With r2SCAN ΔSCF on r2SCAN+rVV10 geometries, we obtain for an F atom (in a molecule with no bond to the surface; bonded to Cl; accepting 2 H bonds from O; one of 2 alike) of intact adsorbed ClF3 on hydroxylated α-Al2O3(0001) slab carrying 15.3 bridging OH groups per square nanometer of surface (coverage 0.73 × 10¹⁴ cm⁻²) (remark: not checked against measurements; less sure, as electrons probably drifted into a level that the hole pulls down) a F 1s binding energy shift with respect to the F–Cl (1.71 Å) F of the free ClF3 molecule of -2.99 eV and a final-state (screening) part of the F 1s shift (relative to F bonded to Cl in gaseous ClF3, F-Cl 1.71 Å) of -1.71 eV.

Calculations on Al(CH3CH(CH2)CH3)2(EtCp) adsorbed on Al-terminated NiAl(100) with RPBE//rev-vdW-DF2 (remark: the same calculation in rev-vdW-DF2 missed its lab check; a bond is so stretched that an adsorbate may be little more than its pieces; an adsorbate's ring lies on the surface, and has nearly left its metal; some starts fell apart, so it may be short-lived) yield an adsorption energy (negative values indicate binding) of -0.51 eV and a formation energy referenced to solid Al and gas-phase CH4 and H2 of 13.97 eV.

With B3LYP-D4/C-PCM, we obtain for the first transition state in the aqueous oxidation of the Ge-Ge bond of Ge(GeH3)(OH)F-GeH3 (a cluster model of germanium) by H2O2 (3 further explicit waters, etchant at 1 mol/L, multistep oxidation; at this point: Ge-O forms and 2 H transfers) a germanium–germanium separation along the bond to the leaving group of 2.449 Å, a magnitude of the imaginary vibrational frequency of 520 cm⁻¹, a Ge-O distance (forming bond) of 2.059 Å and an angle of the bond being formed to the leaving-group bond of 88 deg.

With r²SCAN, we obtain for the point defect O_i in cubic PtAl2 (platinum dialuminide) (Fm-3m, No. 225) (lowest-energy site, O coordinated by 3 Al, host Pt atoms relaxed off their lattice sites, O2(g) reference) (remark: not checked against measurements; the lowest interstitial has a host atom off its site, which may take a high barrier to reach; in the undisturbed crystal it would dissolve less, bind to vacancies more strongly and perhaps move faster) a dissolution energy neglecting zero-point vibrations of -2.34 eV and a heat of solution with zero-point correction of -2.32 eV.

With RPBE, we obtain for the (V_B–O_N) defect complex in h-boron nitride (P63/mmc, No. 194) (experimental lattice parameters, q = 0, point group C_2v) an average distance between the defect O atom and 2 neighboring B atoms of 1.394 Å.

With r2SCAN+rVV10//rev-vdW-DF2, we obtain for MoOF4* → MoOF3* + F* on Mo(110) precovered with 10.7 H/nm² (periodic surface cell of 1.12 square nanometres) (remark: the same calculation in rev-vdW-DF2 missed its lab check on clean surfaces' barriers; the saddle is mainly another motion than the bond's breaking) a barrier height from the adsorbed reactant to the transition state of 0.46 eV, an apparent activation energy relative to the gas-phase reactant of -3.03 eV and a difference in gas-referenced transition-state energy between the covered and clean surfaces (covered − clean) of 1.07 eV.

Calculations on H3O⁺-mediated hydrolysis of the Si-H bond of the Si(GeH3)3-H cluster (model for SiGe) in water (3 extra explicit H2O, [etchant] = 1 M, direct route, no adduct) with r2SCAN-D4/SMD//B3LYP-D4 (remark: this method missed its lab check; the change with temperature is unreliable; probably too high, as the hydronium must stay beside the bond) yield a log10 of the Eyring rate constant per bond (s⁻¹) at 80 °C and 1 M etchant of -8.0 and a log10 of the Eyring rate constant per bond (s⁻¹) at 160 °C and 1 M etchant of -5.8.

Calculations on the etch step (*Ge)GeCl3 + H2O(g) → *GeH + GeCl3(OH)(g) (H2O breaking the last Ge-Ge back bond) on H-terminated Ge(111) (one H per surface Ge atom) (lateral cell size: 1.25 nm²) with HSE06-D3(BJ)//r2SCAN+rVV10 (remark: not checked against measurements) yield an adsorption energy E_ads before reaction (negative = exothermic) of -0.24 eV, an overall reaction energy (isolated reactants to isolated products) of 1.02 eV, a reaction energy before product desorption (relative to isolated reactants) of 0.58 eV and an energy required to desorb the volatile reaction product of 0.44 eV.

Calculations on the point defect Tc_Ti in rutile (titanium(IV) oxide) (charge -1, spin 1, about D2h symmetry, nucleus: Tc with 6 O at 2.00 to 2.05 Å, part of the defect and with the most spin) with HSE (remark: transition-metal guests' couplings missed their lab check; the orbital term is left out, and may be large) yield a ⁹⁹Tc principal hyperfine coupling constant of smallest magnitude of -264 MHz, an intermediate-magnitude principal value of the ⁹⁹Tc hyperfine tensor of -437 MHz, a ⁹⁹Tc principal hyperfine coupling constant of largest magnitude of -447 MHz and a core-polarization contribution to the ⁹⁹Tc isotropic hyperfine coupling of -80.7 MHz.

Calculations on interstitial H in amorphous In-Si oxide (In:Si = 5:1) (charge +1, as a hydroxyl whose O is bonded to In at 2.14 Å, In at 2.14 Å, In at 2.32 Å, with the next O 1.55 Å from H) with r²SCAN (remark: a learned potential made the glass; this method's wavenumbers just missed their lab check) yield a harmonic vibrational frequency of the O-H stretch of 2700 cm⁻¹, an O–H bond length of 1.015 Å and a Bader atomic charge of H of 0.63 e.

With GGA-PBEsol, we obtain for Ba-substituted perovskite SrTiO3 (4 Ba on Sr sites per 8 formula units) (one quasi-random cell, (110) film at -2% biaxial strain, space group Ama2, pseudocubic axes a ≤ b, single domain at 0 K and fixed strain) (remark: the same calculation in r2SCAN+rVV10 missed its lab check; for one orientation of the dopants; seems to include a switch that may be irreversible; the cell is polar, so this may be a frozen ferroelectric's response; r2SCAN+rVV10 missed a lab check of how strain shifts anatase's soft mode; omits the quantum motion that keeps real SrTiO3 non-polar) an out-of-plane ΔP at 1 MV/cm (softer polarity) of 60.78 μC cm⁻² and an energy stored per unit volume at a through-thickness field of 1 MV/cm of the softer polarity of 2.17 J/cm³.

Calculations on a Zn atom (bonded to 4 O; 3.64 Å from the defect) at an O vacancy with one H 3.0 Å away (charge -1; as H on metal; the missing O was bonded to 1 In and 2 Zn; the metals nearest to the vacant site are In at 1.5 Å, Zn at 1.7 Å, Zn at 2.6 Å, Ga at 3.1 Å and Zn at 3.1 Å) in amorphous In-Ga-Zn oxide (In:Ga:Zn = 1:1:4) with r²SCAN (remark: such values missed their lab check; a learned potential made the glass; metals trap two of the electrons, and in HSE06 such forms are almost never as stable as charge +1) yield a ⁶⁷Zn NMR quadrupolar coupling parameter C_Q of 24.6 MHz and an EFG asymmetry parameter η of 0.17.

With PBEsol ΔSCF on r2SCAN+rVV10 geometries, we obtain for a C atom (bonded to 3 H and O; one of 3 alike) of intact adsorbed Si(nPr)(OMe)3 on dried amorphous SiO2, with strained, exposed Si and 1.4 free OH per nm² (coverage 0.69 per nm²) (remark: not checked against measurements; one small patch, and a learned potential made the glass; the surface is metastable, as it has a lower form) a core-level C 1s binding-energy shift (relative to C bonded to 3 H and O in gaseous Si(nPr)(OMe)3, a mean over 3 such atoms) of 0.64 eV.

Calculations on the aqueous cleavage of the Si-O bond of Si(OH)3-OC(O)CH3 (a cluster model of deposited SiO2) by HF with H3O⁺ (reactants plus 3 explicit H2O, preformed etchant complex conc. 1 M, associative mechanism) with ωB97M-V/C-PCM//B3LYP-D4 (remark: this method missed its lab check; the change with temperature is unreliable) yield a log10 of the Eyring rate constant per bond (s⁻¹) at 80 °C and 1 M preassociated etchant of 3.5.

Calculations on the point defect Cd_Ce in fluorite ceric oxide with G₀W₀@r2SCAN + r2SCAN relaxation energies (remark: r2SCAN misplaces the host's 4f levels; the host's gap may be too narrow; the carriers probably lie mostly on the host's atoms; not converged with the cell's size; not checked against measurements) yield a trap level E_t − E_v (0/+1) of 0.80 eV.

Calculations on a shorted capacitor of polar (Pca21) ZrO2 (001) between Ir(110) electrodes (8 cation planes thick, fcc Ir strained to fit the film, abrupt single-domain model, polarization counted from cubic fluorite, polarized from bottom to top, with one O moved from the film's outermost layer into the electrode at the bottom interface, one per 80 Å², neutral cell, planes counted from the interface that the polarization points away from) with r2SCAN+rVV10 (remark: not checked against measurements) yield an out-of-plane polar offset Δz(cation–anion) at cation plane 2 of 0.30 Å, an out-of-plane polar offset Δz(cation–anion) at cation plane 3 of 0.31 Å, an out-of-plane polar offset Δz(cation–anion) at cation plane 4 of 0.31 Å, an out-of-plane polar offset Δz(cation–anion) at cation plane 5 of 0.32 Å, an out-of-plane polar offset Δz(cation–anion) at cation plane 6 of 0.33 Å and an out-of-plane polar offset Δz(cation–anion) at cation plane 7 of 0.34 Å.